Computed values

| Crystal | Symmetry | Case | Method | Remark | Result |
|---|---|---|---|---|---|
| Ru(EtCp)2/O3/H2 thermal ALD process for Ru on Ru(10-11) | - | doses: 10 Pa for 2 s then 100 Pa for 10 s then 100 Pa for 10 s, with 5 s purges | a mean-field microkinetic model on optB88-vdW//rev-vdW-DF2 (worse than guessing on published processes) | this model missed its lab check; the model has no sink for the precursor's carbon, so any that stays limits growth; saturation is unsure, as dense layers rebuild the surface | lower bound of the atomic layer deposition temperature window, scanned over 50–400 °C 200 °C |
| Sc diffusion along the coincidence interface of Rh(111) with Ti-terminated TiN(111) | - | matched at 16:13 surface cells, rotated by 13.9°, TiN strained by -0.4% and -0.4% | DFT (PBEsol) | the same calculation in r2SCAN missed its lab check; an idealized interface; metastable, as the host can rebuild around the defect | ΔE(Sc_Rh–V_Rh) vs. the lowest-energy Sc configuration there 1.38 eV |
| gaseous BiMe2 | - | name: dimethylbismuth | binary-encounter-Bethe (BEB) theory on Hartree-Fock orbitals with an ωB97M-V threshold | this method missed its lab check | peak total electron-impact ionisation cross-section 11.4 Å² |
| clean Ir(111) | - | C atom (in C8H20N2Si; bonded to N and 3 C; C-N 1.51 Å, C-C 1.52 to 1.53 Å) of reacted SiH2(NHtBu)2 (split into C8H20N2Si (on Ir) and 2 × H (on Ir)), areal coverage of 0.63 per square nanometer | r2SCAN+rVV10 | other products may be lower | height above the topmost non-hydrogen atom of the adsorbate-free surface 3.4 Å |
| monoclinic HfO2 | P21/c, monoclinic | complex of Si incorporated on the Hf sublattice and Ba incorporated on the Hf sublattice (SiHf–BaHf), charge -2, atom: O with 1 Si at 1.65 Å, 1 Hf at 2.17 Å and 1 Ba at 2.48 Å, 1.6 Å from the defect | r2SCAN ΔSCF | such values missed their lab check | O 1s core-level shift relative to the same site in the perfect crystal -0.62 eV; O 1s BE shift referenced to the mean over O sites in the pristine host -0.86 eV; O 1s BE shift due to initial-state effects, relative to the same lattice site in the pristine bulk -0.95 eV; screening contribution to the O 1s binding-energy shift with respect to the corresponding site in the pristine crystal 0.33 eV |
| Ge(111) with a single hydrogen atom chemisorbed on each first-layer germanium atom | - | etch step (*Ge)SiHF2 → *GeH + SiF2(g) (SiF2 leaving), lateral cell size: 1.25 nm² | transition-state theory on HSE06-D3(BJ)//r2SCAN+rVV10 with a ωB97M-V cluster correction | r2SCAN+rVV10 missed its lab check on barriers | log₁₀ k at 25 °C (barrier crossing, k in s⁻¹) -28.9; log₁₀ k at 250 °C (barrier crossing, k in s⁻¹) -10.9; log₁₀ k at 600 °C (barrier crossing, k in s⁻¹) -1.2 |
| amorphous In-Zn oxide (In:Zn = 2:1) | - | In atom (bonded to 6 O; 3.95 Å from the defect) at an O vacancy holding one H (charge +1; as H on metal; the missing O was bonded to 3 In; nearest metals In at 2.1 Å, In at 2.2 Å, In at 2.5 Å, Zn at 3.1 Å and Zn at 3.1 Å) | DFT (r2SCAN) | such values missed their lab check, which had only other elements; a learned potential made the glass; the sign means little, as η is near 1 | C_Q (e²qQ/h) of ¹¹⁵In -162 MHz; quadrupole asymmetry parameter η 0.95 |
| GaAs | - | complex of a missing Ga atom and Si incorporated on the Ga sublattice (VGa–SiGa), minimum-energy configuration at every charge state | DD-r2SCAN | - | defect relaxation volume in charge state -1 at EF = E_VBM -16.8 Å3; relaxation volume at charge -1, Fermi level at the bottom of the conduction band -35.1 Å3; min. slope of formation energy vs. (001) biaxial tensile strain across orientational variants of the defect, q = -1, EF = VBM 81 meV/%; largest (most positive) strain derivative of the formation energy among defect orientations, (001) biaxial tension, charge state -1, Fermi level at the valence band maximum 101 meV/%; lowest slope of formation energy vs. tensile strain among defect orientations, uniaxial stress along [110], charge -1, Fermi level at the valence band maximum 14 meV/%; strain coefficient of the formation energy (tension positive) for uniaxial loading along [110] with free lateral relaxation, most positive over orientations, charge -1, Fermi level at EV 71 meV/% |
| a-InGaZnO4 obtained at a quenching rate of 270 K ps⁻¹ | - | O atom (bonded to 2 In and 1 Ga; 3.46 Å from the defect) at an O vacancy with one H 3.5 Å away (charge -1; as H on metal; the missing O was bonded to 1 In and 3 Zn; the metals nearest to the vacant site are In at 1.6 Å, In at 1.8 Å, Zn at 2.0 Å, Zn at 3.6 Å and In at 3.9 Å) | HSE06 on r2SCAN geometries | such values missed their lab check; a learned potential made the glass; metals trap two of the electrons, and in HSE06 such forms are almost never as stable as charge +1; includes a lasting rearrangement of the glass | ¹⁷O QCC (C_Q) 4.86 MHz |
| polar Pca2₁ phase of HfO2 with 12.5 cat.% Sc and compensating vacancies on 3.12% of O sites | - | (111) film, -2% biaxial strain, Hf28Sc4O62 SQS cell, homogeneous polarization switching via Pbcm with O crossing the cation planes | r2SCAN+rVV10 | this method missed its lab check; includes an atom's hop to another site; real films switch at far lower fields | intrinsic coercive field for forward switching, from the steepest slope of the energy path 20.8 MV/cm; intrinsic coercive field from the maximum slope of the switching path, backward 22.0 MV/cm |
| initially bare Au(100), after adsorbing 8.9 Cl per nm² | - | removal of one surface atom as AuCl3(g), 1.34 nm² cell | r2SCAN+rVV10 | not checked against measurements; a rebuilt layer, which a real surface needn't reach; an upper bound | E_rem, lowest value among the sites found, any ligands sourced from the surface 2.10 eV |
| monoclinic ZrO2 | P21/c | C on O's site, on the O site with 3 Zr neighbours at a mean 2.09 Å, net spin 2 μB at charge +2 and 1 μB at charge +1, in a metastable form at charge +1 | HISS | one charge is never the lowest (negative U); the spin is unsure; such values missed their lab check | PL FWHM (0 K, electron capture, initial charge +2) 0.56 eV |
| MoS2 monolayer missing one top S in every 16 | - | etch step O2(g) → O (on 1 Mo and 1 S) + O (on 3 Mo) (O2 breaking its O-O bond), lateral cell size: 1.40 nm² | HSE06-D3(BJ)//r2SCAN+rVV10 | not checked against measurements | E_ads = E(surface + reactant) − E(surface) − E(reactant) -2.04 eV; reaction energy from separated reactants to product -3.63 eV |
| TiN | Fm-3m, cubic | ordered alloy with Fe substituting for 1 of 8 Ti atoms, neutral Ti7FeN8 cell of symmetry Fm-3m, in tension along [100], other stresses relaxed | DFT (r2SCAN) | - | bond distance r_Fe–N (bond with the largest elongation, ε_tensile = 0%) 2.149 Å; bond distance r_Fe–N (bond with the largest elongation, ε_tensile = 1%) 2.176 Å; bond distance r_Fe–N (bond with the largest elongation, ε_tensile = 2.5%) 2.218 Å; bond distance r_Fe–N (bond with the largest elongation, ε_tensile = 5%) 2.288 Å; bond distance r_Fe–N (bond with the largest elongation, ε_tensile = 7.5%) 2.359 Å; bond distance r_Fe–N (bond with the largest elongation, ε_tensile = 10%) 2.430 Å |
| V_O near the interfaces of SiO2 on the two polar faces of 4H-SiC | - | 5.2 Å into the amorphous SiO2 from interface 1, the Si face, (0001), of 4H-SiC against SiO2, total charge +1, reaction: Si-H-Si → Si-Si + H on a nearby anion | HSE06 + transition-state theory with a kT/h prefactor | one path at one site in one model; not checked against measurements | log10 of the forward rate constant (s⁻¹) from the ZPE-corrected barrier at 125 °C -17.2; log10 of the forward rate constant (s⁻¹) from the ZPE-corrected barrier at 400 °C -4.7 |
| P diffusion toward the bulk at the Si-terminated PtSi(011) surface | - | with b < a < c, P loading of 1.3 atoms/nm², from the most stable site in the first 2.37 Å beneath the surface to the most stable site 2.37–4.73 Å beneath it | RPBE on rescaled rev-vdW-DF2 geometries | not checked against measurements; metastable, as a structure with a displaced host atom lies over 1 eV lower; the saddle leads to a state with a displaced host atom; not the effective barrier, as the route passes a lower minimum that would trap the atom | ETS − EIS without zero-point energy 1.69 eV |
| hydroxylated (101) face of α-cristobalite SiO2 with 4.9 OH nm⁻² present as single silanols | - | band of the Si-O stretch of O bonded to Hf and Si (mixed with the Hf-O stretch of O bonded to Hf and Si; one mode per cell) at the reacting site before the step O-HfCl3* + H2 → O-HfHCl2* + HCl (earlier: HfCl4 binds at O-H and loses Cl as HCl), slab model with a cell area of 1.6 nm² | rev-vdW-DF2 | not checked against measurements | infrared intensity I⊥ (per cell, field perpendicular to the surface plane) 320 km/mol |
| interstitial O near the interface of amorphous SiO2 on amorphous InGaZnO4 (model 2) | - | 1.9 Å into the amorphous SiO2 from interface 2, bonded to 1 O at charge +1, bonded to 1 In + 1 Si at charge -2 | hybrid DFT (HSE06) | one site in one model; the defect moves or rebonds away from this site | total spin magnetic moment (q = -1) 1 Bohr magnetons; distance from the O atom to its nearest bonded neighbor, Si, in the -1 charge state 1.591 Å; q_IAO(O), charge state -1 -0.94 e; largest Hirshfeld-projected spin on any one atom, an O atom, charge state -1 0.82 Bohr magnetons |
| initially bare NiSi(010), in the setting Pnma, whose b is the shortest axis, after adsorbing 10.6 O per nm² | - | removal of one surface atom as NiO(g), 1.13 nm² cell | rev-vdW-DF2//r2SCAN+rVV10 | not checked against measurements; a rebuilt layer, which a real surface needn't reach; an upper bound; the starting surface has a lower form | E_rem, lowest value among the sites found, any ligands sourced from the surface 7.98 eV |
| ZnO | - | complex of a missing Zn atom and Ag incorporated on the Zn sublattice (VZn–AgZn), total spin moment of 1 μB in the -2 charge state and 0 μB in the -3 charge state | HISS | the pair isn't bound at some charges; an unsure charge correction; such values missed their lab check | full width at half maximum of the emission band at 0 K for hole capture at charge -3 0.37 eV |
| amorphous Zr41Si11N48 with one Zr atom replaced by Be | - | avg. over sites | DFT (r2SCAN) | not checked against measurements; a learned potential made the glass; other atoms move most in some hops; some hops don't start from their lowest state; sites were chosen for an easy hop of the host's atom | energy barrier for hopping into an adjacent Zr vacancy 0.89 eV |
| MgZn3Se4 | P-43m, cubic | Ni in an interstitial position (Ni(i)), alloy with ordered site occupancies | hybrid DFT (HSE06) | a lower state may be missing; a charge may not be stable; this method missed its lab check | upper limit of the stable charge-state range 2 e |
| magnesium at the coincidence-lattice interface of rhodium (111) with the (0001) face of β-phase Si3N4 | - | solute replacing the most compressed Rh atom, one per 1.56 nm², 25:3 surface-cell coincidence, 30° rotation, strain on Si3N4 2% and 2% | DFT (r2SCAN) | not checked against measurements; an idealized interface, with no sites tried inside the Si3N4 | segregation energy ΔE_seg from a bulk Rh substitutional site (negative if bound) 0.01 eV |
| TaN | Fm-3m, cubic | free-standing [100] NW (diameter 0.74 nm), wire stoichiometry Ta9N9, 18 atoms in the 1D unit cell, temperature 300 K, axial current flow | PBEsol on rescaled r2SCAN geometries | not checked against measurements | ballistic Landauer conductance 5.99 G₀; ballistic conductance normalised to cross-sectional area 1.08 ×10¹⁵ S/m²; area-normalized ballistic conductance relative to bulk 0.719; σ/σ_bulk (same constant τ) 0.564 |